We ran DD-PBE0 on HSE06 geometries on a technetium atom occupying a zinc lattice site in zincite (zinc oxide) (charge +2, spin 1/2, about Cs symmetry, nucleus: O with 1 Tc at 1.90 Å and 3 Zn at 2.05 to 2.10 Å, 1.9 Å from the atom with the most spin, mean of 2 alike) (remark: the ground state is unsure) and found that its isotropic ¹⁷O hyperfine coupling a is 0.57 MHz, its axial ¹⁷O hyperfine coupling b (A∥ = a + 2b) is -4.37 MHz, its quadrupole coupling eQVzz/h of ¹⁷O is 4.28 MHz and its net spin on the atom (in its Voronoi cell) is 0.012 electrons. When a Mg–H defect pair (Mg_Hf–H_i) in HZO in Pc (polar orthorhombic phase, Hf and Zr in alternate (001) planes, charge 0, spin 1/2, about C1 symmetry, nucleus: O with 2 Zr at 2.05 to 2.14 Å and 1 Hf at 2.15 Å, 2.78 Å from the atom with the most spin) is calculated with PBEsol on HSE06 geometries (remark: this charge is never the stable one), the isotropic ¹⁷O hyperfine coupling a is -3.96 MHz, the axial ¹⁷O hyperfine coupling b (A∥ = a + 2b) is -4.78 MHz, the quadrupole coupling eQVzz/h of ¹⁷O is 1.91 MHz and the net spin on the atom (in its Voronoi cell) is 0.028 electrons. When a Hf–vacancy defect pair (HfY–VO) in cubic yttrium oxide (charge 0, spin 1/2, on the Y site with 6 O at a mean 2.28 Å, about C1 symmetry, nucleus: O with 4 Y at 2.23 to 2.26 Å, 2.24 Å from the atom with the most spin) is calculated with HSE06, the isotropic ¹⁷O hyperfine coupling a is -7.03 MHz, the axial ¹⁷O hyperfine coupling b (A∥ = a + 2b) is -2.14 MHz, the quadrupole coupling eQVzz/h of ¹⁷O is -0.72 MHz, the field-gradient asymmetry η is 0.43, the net spin on the atom (in its Voronoi cell) is 0.055 electrons and the net s spin on the atom (in its PAW sphere) is 0.001 electrons. We ran HSE06 on an Y–Cu defect pair (Y_Hf–Cu_i) in monoclinic hafnium oxide in P2_1/c (charge +1, spin 1/2, about C1 symmetry, nucleus: O with 1 Cu at 1.91 Å and 3 Hf at 2.13 to 2.19 Å, 1.91 Å from the atom with the most spin) and found that its isotropic ¹⁷O hyperfine coupling a is -33.1 MHz, its axial ¹⁷O hyperfine coupling b (A∥ = a + 2b) is -16.8 MHz, its quadrupole coupling eQVzz/h of ¹⁷O is -3.16 MHz, its field-gradient asymmetry η is 0.53, its net spin on the atom (in its Voronoi cell) is 0.091 electrons and its net s spin on the atom (in its PAW sphere) is 0.004 electrons.